First-principles data

## SbAsCl3F5 [P2_1/m]
r2SCAN+D4 results
density: 3.28 g/cm³
energy above competing phases: 16 meV/atom

## LuCmO3 [Cm]
DFT-r2SCAN results
density: 11.04 g/cm³
energy above competing phases: 35 meV/atom
cohesive energy: 6.97 eV/atom

## CsCdAs [P63/mmc]
DFT-r2SCAN results
density: 5.03 g/cm³
energy above competing phases: 22 meV/atom
cohesive energy: 2.07 eV/atom

## FeNbBr6 [P-1]
r2SCAN+U results
density: 4.72 g/cm³

## MnSrSb2 [Pnma]
DFT-PBE results
density: 5.70 g/cm³
energy above competing phases: 5 meV/atom
cohesive energy: 3.23 eV/atom
states at Fermi level: 0.15 per eV per atom

## FeCo2Ir2 [P63/mmc]
DFT-r2SCAN results
density: 14.69 g/cm³
cohesive energy: 5.68 eV/atom
states at Fermi level: 0.688 per eV per atom

## Pd3YB2 [P6/mmm]
DFT-PBE results
density: 8.48 g/cm³
energy above competing phases: 236 meV/atom
cohesive energy: 5.02 eV/atom

## LiBO2 [P212121]
DFT-r2SCAN results
density: 2.87 g/cm³
energy above competing phases: 8 meV/atom
cohesive energy: 5.92 eV/atom
experiment: LiBO2 (P21/c): density = 2.18 g/cm³

## sodium iron trifluoride (NaFeF3) [R-3]
DFT-r2SCAN results
density: 3.55 g/cm³
energy above competing phases: 50 meV/atom
cohesive energy: 4.27 eV/atom

## SnPtMgLi [F-43m]
DFT-r2SCAN results
density: 8.59 g/cm³
energy above competing phases: -38 meV/atom
cohesive energy: 3.77 eV/atom
states at Fermi level: 0.26 per eV per atom

## MnZnCuO4 [Imma]
r2SCAN+U results
density: 5.72 g/cm³
energy above competing phases: 4 meV/atom

## TaAgNa2S4 [I-42m]
r2SCAN+rVV10 results
density: 3.74 g/cm³
cohesive energy: 4.27 eV/atom

## BaTe2O7 [P2/c]
DFT-r2SCAN results
density: 5.80 g/cm³
energy above competing phases: -10 meV/atom
cohesive energy: 4.20 eV/atom

## calcium hydroxychloride (Ca(OH)Cl) [P6_3mc]
r2SCAN+rVV10 results
density: 2.40 g/cm³
energy above competing phases: 28 meV/atom
cohesive energy: 4.55 eV/atom

## NbB4 [C2/m]
DFT-PBE results
density: 5.43 g/cm³
cohesive energy: 6.75 eV/atom
states at Fermi level: 0.24 per eV per atom

## InTeI [Pmn21]
r2SCAN+rVV10 results
density: 5.22 g/cm³
energy above competing phases: -22 meV/atom
cohesive energy: 2.73 eV/atom
experiment: InTeI (monoclinic, P21/c): density = 5.07 g/cm³ (experimental density, not X-ray)